- 4H-SiC (space group P6₃mc), O(C)-Ge(Si), 4H polytype, charge +1, spin 1/2, on the hexagonal site of C and the quasi-cubic site of Si, about Cs symmetry, nucleus: Si with 4 C at 1.87 to 1.89 Å, 3.09 Å from the atom with the most spin, mean of 2 alike: HSE06 (remark: the isotropic part lacks core polarization) ²⁹Si Fermi contact term -18.3 MHz, ²⁹Si anisotropic hyperfine parameter b (with A∥ = a + 2b) -0.93 MHz
- Si, Nᵢ-Bi(Si), charge +1, spin 1/2, about Cs symmetry, nucleus: Si with 1 N at 1.73 Å and 3 Si at 2.30 to 2.56 Å, with the most spin: DD-PBE0 on HSE06 geometries (remark: sensitive to the k-mesh; the isotropic part lacks core polarization) ²⁹Si Fermi contact term -88.2 MHz, ²⁹Si anisotropic hyperfine parameter b (with A∥ = a + 2b) -35.6 MHz
- zircon-type HfSiO₄, point defect Sn(Hf), charge +1, spin 1/2, about C1 symmetry, nucleus: Si with 4 O at 1.60 to 1.66 Å, 1.66 Å from the atom with the most spin: PBEsol on HSE06 geometries (remark: the isotropic part lacks core polarization) ²⁹Si Fermi contact term 14.9 MHz, ²⁹Si anisotropic hyperfine parameter b (with A∥ = a + 2b) -0.63 MHz
- zinc-blende SiGe (space group F-43m), point defect Au(Si), an ordered alloy, charge 0, spin 1/2, about Cs symmetry, nucleus: Si with 4 Ge at 2.35 to 2.40 Å, 4.78 Å from the atom with the most spin: HSE06 (remark: not the lowest state that a search found; the ground state is unsure; sensitive to the k-mesh; rough, as it's sensitive to the k-mesh; the isotropic part lacks core polarization) ²⁹Si Fermi contact term 9.02 MHz, ²⁹Si anisotropic hyperfine parameter b (with A∥ = a + 2b) 1.80 MHz
- beta-Si₃N₄ (space group P6₃/m), P(Si)-Mg(Si), charge 0, spin 1/2, about C1 symmetry, nucleus: Si with 4 N at 1.72 to 1.74 Å, 1.74 Å from the atom with the most spin, mean of 2 alike: PBEsol on HSE06 geometries (remark: the isotropic part lacks core polarization) ²⁹Si Fermi contact term 19.5 MHz, ²⁹Si anisotropic hyperfine parameter b (with A∥ = a + 2b) 0.36 MHz
- sinoite (Si₂N₂O), point defect Cr(Si), charge +1, spin 1/2, about C1 symmetry, nucleus: Si with 1 O at 1.61 Å and 3 N at 1.71 to 1.75 Å, 3.12 Å from the atom with the most spin: HSE06 (remark: the isotropic part lacks core polarization) ²⁹Si Fermi contact term -21.1 MHz, ²⁹Si anisotropic hyperfine parameter b (with A∥ = a + 2b) -1.70 MHz